arsenic on the gallium site near the HfO₂/GaAs(110) interface (7.1 Å toward the GaAs interior from interface 2, at the lower (110) face of GaAs against HfO₂, 4 As neighbour shell) was studied in HSE06 (remark: one site in one model; one charge is only metastable; this method missed its lab check), where its 0/-1 trap level above the GaAs valence band edge equals 1.56 eV, its (0/-1) charge transition level below the CBM of GaAs equals -0.31 eV, its defect level (0/-1) above EV of a-HfO₂ equals 4.75 eV, its EC − Et (0/-1, a-HfO₂) equals 0.80 eV, its 0/-2 trap level above the GaAs valence band edge equals 1.45 eV and its (0/-2) charge transition level below the CBM of GaAs equals -0.21 eV.
Within r2SCAN, substitutional Si on the Hf site (SiHf) in ordered Hf₀.₅Zr₀.₅O₂ in Pc, monoclinic (total magnetic moment 0 μB for q = 0 and 1 μB for q = -1, metastable configuration at q = 0) (remark: from an extrapolated curve; such barriers missed their lab check, and real ones can be far lower) is found to have an Eb,n (classical, CC diagram, q = 0 before capture) of 0.28 eV and an electron capture barrier from Marcus theory (initial charge state 0) of 0.23 eV.
The reaction Si-O + H2 → Si-H + H-O of one molecule with one Si-O bond in amorphous Hf2Si2O5N2 (at one 1.63 Å bond picked as typical, with the attacked Si bonded to 1 O and 3 N, and the leaving O to 2 Si at an angle of 132° to the bond) was studied in transition-state theory on r2SCAN+rVV10 (remark: not checked against measurements; a learned potential made the glass; the search is unsure in glasses with a metal; the highest of 2 saddles; rough, as the saddle's unstable mode wasn't resolved; the attacked bond doesn't fully break; a higher saddle may lie on the way; the search may have missed a lower form; no tunnelling or back reaction), where its log₁₀ of the elementary-step rate constant in s⁻¹ once the molecule has reached the bond, at 400 °C equals -8.0, its reaction rate per bond at 400 °C in equilibrium with a gas reservoir at 1 bar (log10 of the value in s⁻¹) equals -12.4, its log₁₀ of the elementary-step rate constant in s⁻¹ once the molecule has reached the bond, at 900 °C equals 0.3 and its reaction rate per bond at 900 °C in equilibrium with a gas reservoir at 1 bar (log10 of the value in s⁻¹) equals -4.5.
The recoil ejection of SO from the surface of monolayer of MoS2, then modified (S replaced by 2 O: 2.9 per nm²) (COM kick to SO along the outward normal, 2 S-O bonds to slab, group's S at depth 0.87 Å from topmost atom, A_cell = 1.40 nm², T = 0 K) was studied in r2SCAN (remark: on a coarse k-mesh that may miss the band edges), where its calculated bandgap (Eg) of the slab model before recoil momentum is imparted equals 0.48 eV.
Mg on In's site next to Sn on In's site in bixbyite In2O3 in Ia-3 (charge 0, on the In site with 6 O at 2.13 to 2.23 Å and the In site with 6 O at 2.18 Å) was studied in r2SCAN (remark: such values missed their lab check), where its initial-state O 1s core-level binding-energy shift relative to the perfect crystal (single atom 3.6 Å from the defect center, lower value of the 2 inequivalent sites at that distance) equals -0.55 eV and its oxygen 1s initial-state chemical shift in binding energy, referenced to the perfect lattice and averaged over the 2 atoms in the higher-valued of 2 distinct sets lying 3.6 Å from the centre of the defect equals 0.33 eV.
The reaction GeH2(g) + Cl* → GeH2Cl* (insertion in a surface bond) at a surface Sn atom next to Ge on chlorine-passivated germanium (001) surface with 2×1 periodicity (2.56 nm² slab cell) was studied in HSE06-D3(BJ)//r2SCAN+rVV10 (remark: not checked against measurements), where its precursor-state adsorption energy before reaction (negative = bound) equals -1.46 eV and its energy of the product relative to the separated reactants equals -2.38 eV.
a polar Pca2_1 Hf₀.₅Zr₀.₅O₂(001) slab between the N faces of two WN(0001) electrodes shorted together (8 cation layers thick, ordered alloy, NiAs-type WN strained to match the film, abrupt interfaces, single domain, polarization relative to cubic fluorite) was studied in r2SCAN+rVV10 (remark: not checked against measurements; the electrode is strained by up to 7.2%; the relaxation didn't fully converge; an electrode reconstructed), where its out-of-plane internal field E_int in the film (positive if parallel to the polarization) equals 11.2 MV/cm.
The band of the bend of IrH bonded to 9 Ir and Si (one mode per cell) at the reacting site after the step SiH2Cl* → SiH2* + Cl* (earlier: SiH2Cl2 dissociates at its bond to Cl) on adsorbate-free Ir(111) (lateral cell size 1.0 nm²) was studied in rev-vdW-DF2 (remark: not checked against measurements; one H had left the Si atom beforehand, which the equation doesn't show; the product may have lower forms), where its out-of-plane IR intensity per cell equals 0.0 km/mol.
N on O's site next to N on O's site in monoclinic HfO2 in P21/c (on the O site with 4 Hf neighbours at a mean 2.20 Å and the O site with 4 Hf neighbours at a mean 2.20 Å, net spin 1 μB at charge -1 and 0 μB at charge -2, in a metastable form at charge -2) was studied in DD-r2SCAN (remark: one charge is never the lowest (negative U); the pair isn't bound at some charges), where its mass-weighted structural difference ΔQ = (Σ mi ΔR_i²)^½ between charge states -1 and -2 equals 2.89 amu^½ Å and its largest single-atom relaxation between charge states -1 and -2 equals 0.11 Å.
Interstitial Os (Osᵢ) in TaN in P6̄m2, hexagonal was studied in RPBE on r2SCAN geometries (remark: not checked against measurements), where its solution energy of Os relative to bulk Os equals 12.27 eV.
Sn on Si's site next to Zr on Si's site in α-quartz SiO2 in P3221 (charge +1, spin 1/2, about C1 symmetry, nucleus: Sn with 4 O at 1.90 to 2.01 Å, part of the defect, 2.01 Å from the atom with the most spin) was studied in r2SCAN on HSE06 geometries (remark: the isotropic part lacks core polarization), where its isotropic ¹¹⁹Sn hyperfine coupling constant A_iso equals 458 MHz and its anisotropic part (A∥ − a)/2 of the ¹¹⁹Sn hyperfine interaction equals 12.7 MHz.
Within r2SCAN on r2SCAN+rVV10 geometries, a C atom (in C6H6N; bonded to N and 2 C) of reacted aniline (split into C6H6N (on Si) and H (on N)) on clean (101̄0) surface of β-Si₃N₄ (surface concentration Γ = 0.76 nm⁻²) (remark: other products may be lower; less sure, as electrons probably drifted into a level that the hole pulls down) is found to have a final-state Bader charge of C, including the core-hole charge of -0.79 e and a Bader electrons gained by the adsorbate upon core-hole creation (overestimates the charge transfer) of 0.31.
A Hf–N defect pair (HfZr–NO) in monoclinic ZrO₂ (charge 0, spin 1/2, on the O site with 3 Zr at a mean 2.09 Å, about C1 symmetry, nucleus: N with 1 Hf at 2.11 Å and 2 Zr at 2.12 to 2.20 Å, part of the defect and with the most spin) was studied in HSE06 (remark: this charge is never the stable one), where its isotropic ¹⁴N hfcc equals 15.9 MHz, its dipolar hyperfine coupling T of ¹⁴N (A∥ = A_iso + 2T) equals 36.0 MHz, its ¹⁴N nuclear quadrupole coupling constant equals 6.58 MHz, its EFG asymmetry (Vxx − Vyy)/Vzz equals 0.06, its ∫(ρ↑ − ρ↓) dV over the atom's Voronoi cell equals 0.851 electrons and its atomic s spin population ρs (PAW sphere) equals 0.016 electrons.
The removal of one surface atom as H2O(g) on HCl-treated TiO₂ anatase (101) (bare before treatment, 7.8 HCl/nm² adsorbed) (lateral cell area of 1.16 nm²) was studied in RPBE//r2SCAN+rVV10 (remark: not checked against measurements; a rebuilt layer, which a real surface needn't reach; an upper bound), where its removal energy at the easiest site found, with any ligands taken from the surface equals 0.39 eV.
A N–vacancy defect pair (NO–VO) in hafnon (HfSiO₄) (energetically preferred configuration in each charge state) was studied in DD-r2SCAN (remark: its two charges lie on unlike sites or axes; not checked against measurements), where its transition level (1+/1−) above Ev equals 4.53 eV, its pressure coefficient of the energy separation from the VBM up to the (+1/-1) level equals -9 meV/GPa and its pressure coefficient of the energy separation from the (+1/-1) level up to the CBM equals 34 meV/GPa.
Within PBEsol on HSE06 geometries, substitutional Ni on the Si site (NiSi) in zinc-blende Si₀.₅Ge₀.₅ in F4̄3m, cubic (an ordered alloy, charge -2, spin 1, about C3v symmetry, nucleus: Ge with 1 Ni at 2.33 Å and 3 Si at 2.37 Å, 2.33 Å from the atom with the most spin) (remark: not a gapped ground state in this method; rough, as it's sensitive to the k-mesh; the isotropic part lacks core polarization) is found to have a ⁷³Ge isotropic HF parameter a of -8.70 MHz and a uniaxial part (A∥ − A_iso)/2 of the Ge-73 hyperfine tensor of -1.84 MHz.